Calculated properties

Compound & Space group & Case & Method & Total energy with respect to the P3m1 configuration with 20% unlike-atom pairs [meV/atom] \\
\hline
CdMg2ZnS4 & P3m1 & P3m1 order with 30% unlike pairs & r²SCAN & 0.062 \\